Computed values

Ge2SiC (Pm) | r2SCAN-L | DOS near E_F (about ±0.4 eV): 0.068 states/eV per atom
Sr3GeO (Imma), Si on the Ge site, 1 in 8 | r²SCAN | substitution energy E_sub: 0.55 eV
Zr2PdAl3 (R-3m), Y on the Zr site, 1 in 8 | optB88-vdW (remark: doubtful: it includes the strain energy of another functional's geometry) | substitution energy E_sub: 0.12 eV
Hf4GaAsN2 (P-6m2) | PET-OMAD-S (machine-learned potential) | Hill shear modulus: 91.50 GPa | Young's modulus E in the Hill approximation: 230.5 GPa | elastic stiffness coefficient c11: 254.1 GPa | elastic stiffness coefficient c12: 92.11 GPa | elastic stiffness coefficient c13: 122.3 GPa | elastic stiffness coefficient c33: 260.8 GPa
KScSe2 (R3m) | HSE06 | formation enthalpy: -1.82 eV/atom
ZrTi2MoN2 (P2/m), neutral Ti-on-Mo antisite, 24-atom cell | LDA | DOS near E_F (about ±0.4 eV): 0.556 states/eV per atom
CaO3 (Aea2), (010) face, 9.1 Å film | BEEF-vdW | E_vac − E_CBM: 2.40 eV
clinohedrite (CaH2ZnSiO5), neutral interstitial O, 40-atom cell | HSE06 | calculated largest E_g near the Fermi energy: 5.587 eV | calculated energy of the lowest unoccupied state relative to the highest occupied state: 5.587 eV
TaOCl2Br (C2/m) | r2SCAN+rVV10 | calculated largest E_g near the Fermi energy: 3.068 eV | calculated energy of the lowest unoccupied state relative to the highest occupied state: 3.068 eV
Hf5Sb4 (I4/m) | HSE06 | calculated VBM–CBM gap: 0.00 eV
Au2Sn3 (P6_3/mmc), (0001) face, 19.7 Å film | rev-vdW-DF2 | E_vac − E_F: 4.37 eV
Sc3MnS6 (R3) | r²SCAN | a-axis length: 6.367 Å | c-axis length: 17.40 Å
NiAs-type AlAs (P6_3/mmc), Cl on the As site, 1 in 18 | PBEsol | substitution energy E_sub: -1.00 eV
TaW2Mo (F-43m), (110) surface, 6.7 Å film | HSE06 | DOS near E_F (about ±0.2 eV): 0.751 states/eV per atom
Ti3Fe4P4 (Immm), vanadium on the Ti site (6-fold site), 1 in 9 | GAM | DOS near E_F (about ±0.4 eV): 0.789 states/eV per atom
TeAsCl, sheet | N12 (remark: doubtful) | E_vac − E_CBM: 3.28 eV
W2TiMoTe8 (Pmm2), Bi substituting for Ti, 1 in 4 | optB88-vdW (remark: doubtful: it includes the strain energy of another functional's geometry) | substitution energy E_sub: 3.48 eV
C14 HfMn2 (P63/mmc), Zr substituting for Hf, 1 in 12 | r²SCAN (remark: doubtful: the cells may be in different spin or electronic states, so their differences needn't come from the stated change) | substitution energy E_sub: -2.97 eV
Cs4Cu3AgO4 (Fmm2) | HSE06 | mass density: 4.815 g/cc | mean NN distance: 2.231 Å | a-axis length: 6.204 Å | b: 14.37 Å | c-axis length: 13.84 Å | mean Ag–neighbor distance (2 nearest neighbors): 2.069 Å
TaSnPt2Se8 (Pm), sheet, 1 layer | r2SCAN+D3(BJ) | cleavage energy E_cl: 0.38 J m⁻²
In3GaSeS3 (Pm), neutral S vacancy (next to 3 In), 32-atom cell | HSE06 | mean outward NN displacement Δr around the defect: -0.029 Å | maximum host-atom displacement Δr_max: 0.834 Å
In4Bi3 (R-3), neutral In vacancy (site 2 of 3), 28-atom cell, In-rich | r²SCAN | formation enthalpy: -0.01 eV
Sc5AsTe5 (C2/m), Lu substituting for Sc (site 3 of 3), 1 in 20 | HISS | DOS near E_F (about ±0.4 eV): 0.298 states/eV per atom
BaCu2O2 (I4_1/amd), Cs on the Ba site, 1 in 6 | HSE06 | calculated largest E_g near the Fermi energy: 1.781 eV | calculated energy of the lowest unoccupied state relative to the highest occupied state: 0.700 eV | net spin magnetic moment per cell: 1 Bohr magnetons | max. atomic spin moment m_s: 0.209 Bohr magnetons
HfTi2C (Cmmm), (100) face, 9.2 Å film | LDA (remark: doubtful: it includes the strain energy of another functional's geometry) | surface energy σ: 2.13 J m⁻²
Mn2Fe4CoNi5 (Pmm2) | HSE06 | calculated VBM–CBM gap: 0.00 eV
CsTlCu2Cl4 (I222) | r2SCAN+SOC | directionally averaged hole effective mass (harmonic mean): 2.176 m₀
La2Al2Se (R-3m), (10-11) face, 14.9 Å film | N12 (remark: doubtful: it includes the strain energy of another functional's geometry) | surface energy σ: 1.27 J m⁻²
WPdNi2Ge2 (P4mm) | r²SCAN | DOS near E_F (about ±0.4 eV): 0.670 states/eV per atom
TaMo3S7Se (P3m1), neutral Se vacancy, 48-atom cell | rVV10 | DOS near E_F (about ±0.4 eV): 0.248 states/eV per atom
thoreaulite (Ta2SnO6), Fe on the Sn site, 1 in 4 | r²SCAN | net spin magnetic moment per cell: 4 Bohr magnetons | max. atomic spin moment m_s: 3.430 Bohr magnetons
Ag3Cu (P-6m2), (11-20) face, 4.2 Å film | LDA | DOS near E_F (about ±0.2 eV): 0.292 states/eV per atom